{"compound": "RhAsP(0 0 1) surface", "space_group": "P21/c, No. 14", "system": "thickness t = 11.0 Å", "method": "DFT-LDA", "remark": "doubtful: it includes the strain energy of another functional's geometry", "γ_surf [J/m²]": 1.4}
{"compound": "RbBrF2", "space_group": "R-3m", "system": "(11-20) surface, 9.1 Å film", "method": "PET-MAD-S 1.6 (machine-learned potential)", "γ_surf [J/m²]": 0.2}
{"compound": "Sc4ZnC2Bi(11-20) surface", "space_group": "P-6m2, No. 187", "system": "thickness t = 6.7 Å", "method": "GGA-PBEsol", "γ_surf [J/m²]": 1.3}
{"compound": "Rh3Cu4", "space_group": "I4/mmm", "system": "(110) surface, 5.7 Å film", "method": "DFT-LDA", "remark": "doubtful: it includes the strain energy of another functional's geometry", "γ_surf [J/m²]": 2.7}
{"compound": "Sc3RuPt2", "space_group": "P-3m1", "system": "(10-10) surface, 3.9 Å film", "method": "r²SCAN", "γ_surf [J/m²]": 1.8}
{"compound": "VHfNbC3", "space_group": "P3m1", "system": "(11-20) surface, 6.2 Å film", "method": "GGA-PBEsol", "γ_surf [J/m²]": 3.4}
{"compound": "SnPd3Mg2(10-10) surface", "space_group": "P-3m1, No. 164", "system": "thickness t = 3.9 Å", "method": "HSE", "remark": "doubtful: it includes the strain energy of another functional's geometry", "γ_surf [J/m²]": 1.2}
{"compound": "AgCeAs2(1 0 0) surface", "space_group": "P4/nmm, No. 129", "system": "thickness t = 4.0 Å", "method": "DFT-LDA", "remark": "doubtful: it includes the strain energy of another functional's geometry", "γ_surf [J/m²]": 1.3}
{"compound": "HgS(0 0 1) surface", "space_group": "P42/mnm, No. 136", "system": "thickness t = 12.5 Å", "method": "DFT-LDA", "remark": "doubtful: it includes the strain energy of another functional's geometry", "γ_surf [J/m²]": 0.4}
{"compound": "InAu3Sb2(1 0 0) surface", "space_group": "I4/mmm, No. 139", "system": "thickness t = 7.9 Å", "method": "r2SCAN+SOC", "remark": "doubtful: it includes the strain energy of another functional's geometry", "γ_surf [J/m²]": 0.7}
{"compound": "HfNiGe2", "space_group": "Pmn21", "system": "(100) surface, 7.8 Å film", "method": "DFT-LDA", "remark": "doubtful: it includes the strain energy of another functional's geometry", "γ_surf [J/m²]": 1.7}
{"compound": "Al4InCo5(1 1 0) surface", "space_group": "P4/mmm, No. 123", "system": "thickness t = 8.0 Å", "method": "r²SCAN", "γ_surf [J/m²]": 2.2}
{"compound": "In7Ir2Ca(1 0 0) surface", "space_group": "I4/mmm, No. 139", "system": "thickness t = 6.8 Å", "method": "r²SCAN", "γ_surf [J/m²]": 0.9}
{"compound": "ZrS(1 0 0) surface", "space_group": "P4/nmm, No. 129", "system": "thickness t = 5.4 Å", "method": "DFT-LDA", "remark": "doubtful: it includes the strain energy of another functional's geometry", "γ_surf [J/m²]": 1.7}
{"compound": "BaN3Cl(0 1 0) surface", "space_group": "P21/m, No. 11", "system": "thickness t = 4.4 Å", "method": "r2SCAN+SOC", "remark": "doubtful: it includes the strain energy of another functional's geometry", "γ_surf [J/m²]": 0.3}
{"compound": "Hf2C", "space_group": "R-3m", "system": "(11-20) surface, 8.2 Å film", "method": "PET-OMAD-S (machine-learned potential)", "γ_surf [J/m²]": 2.6}